DFT results

When As on Ga's site at the I2 stacking fault on (0001) in GaN (space group P63mc) (charge 0) is calculated with r2SCAN meta-GGA, the Bader charge on As at the site closest to the fault plane is 1.33 e, the nearest-neighbor distance of As on the site nearest the fault plane is 1.944 Å, the Bader charge on As in the bulk-like region far from the fault is 1.35 e, the distance between As and its closest neighboring atom, far from the fault is 1.945 Å and the relaxation volume Ω_rel in the bulk-like region distant from the fault is 6.3 Å^3. We ran r2SCAN meta-GGA on silicon substituting for gallium (SiGa) in CuAu-I ordered In0.5Ga0.5As (space group P-4m2) ((001) layers occupied alternately by In and Ga (in practice a mostly random solid solution), charge q = +1) and found that its average Bader charge of 4 As atoms 2.4 Å from the defect center is -0.77 e, its average Bader charge of 4 Ga atoms 4.1 Å from the defect center is 0.68 e and its average Bader charge of 7 In atoms 4.2 Å from the defect center is 0.71 e. When As on Si's site next to F on O's site in alpha-quartz SiO2 (space group P3221) (charge 0, atom: As with 3 O at 1.75 to 1.79 Å, part of the defect) is calculated with r2SCAN meta-GGA, the As Bader charge q (ground state) is 1.79 e. When copper at an interstitial site (Cu_i) in ZB AsGa (charge +1, atom: As with 1 Cu at 2.50 Å and 4 Ga at 2.50 Å, 2.5 Å from the defect) is calculated with r2SCAN meta-GGA, the As Bader charge q (ground state) is -0.72 e and the change in As Bader charge relative to the perfect crystal is -0.05 e. When a boron–arsenic defect pair (BC–AsSi) in 4H-CSi (space group P63mc) (4H polytype, charge 0, on the C site with 4 Si at 1.89 Å and the Si site with 4 C at 1.89 to 1.90 Å, atom: As with 1 B at 1.93 Å and 3 C at 1.94 to 1.95 Å, part of the defect) is calculated with r2SCAN meta-GGA, the As Bader charge q (ground state) is 0.75 e. When an As atom (bonded to 3 H, and to Si of the surface) of intact adsorbed AsH3 on bare Si(100), with buckled dimers (p(2×2)) (coverage 0.85 per nm²) is calculated with r2SCAN on r2SCAN+rVV10 geometries (remark: at best metastable, as a reacted form is lower), the ground-state q_Bader(As) is 0.56 e, the As Bader charge (core-hole state, incl. hole charge) is 0.28 e and the Bader electron gain ΔN of the adsorbate in response to core ionization (overestimates the transferred charge) is 0.47. We ran r2SCAN meta-GGA on As on In's site at the I2 stacking fault on (0001) in InN (space group P63mc) (charge 0) (remark: the charge may not stay on the guest) and found that its Bader charge on As at the site closest to the fault plane is 2.11 e, its nearest-neighbor distance of As on the site nearest the fault plane is 1.858 Å, its Bader charge on As in the bulk-like region far from the fault is 2.12 e, its distance between As and its closest neighboring atom, far from the fault is 1.856 Å and its relaxation volume Ω_rel in the bulk-like region distant from the fault is -4.0 Å^3. When As_N at the (111) intrinsic stacking fault in AlN (space group F-43m) (charge state 0) is calculated with r2SCAN (VASP), the Bader charge on As at the site closest to the fault plane is -2.2 e, the d_min(As–Al) at the site closest to the fault plane is 2.224 Å, the off-site shift Δr(As) at the site closest to the fault is 0.01 Å, the Bader charge on As in the bulk-like region far from the fault is -2.2 e, the d_min(As–Al) far from the fault is 2.223 Å and the off-center displacement of As far from the fault is 0.01 Å. We ran r2SCAN meta-GGA on a fluorine–arsenic defect pair (FO–AsGe) in rutile GeO2 (charge 0, atom: As with 5 O at 1.85 to 2.12 Å and 1 F at 2.31 Å, part of the defect) and found that its As Bader charge q (ground state) is 1.92 e. We ran r2SCAN meta-GGA on As solute atom at an O lattice site near the I1 SF on (0001) of OZn (space group P63mc) (charge state -1) and found that its Bader charge on As at the site closest to the fault plane is -0.92 e, its nearest-neighbor distance of As on the site nearest the fault plane is 2.28 Å, its Bader charge on As in the bulk-like region far from the fault is -0.92 e and its distance between As and its closest neighboring atom, far from the fault is 2.28 Å.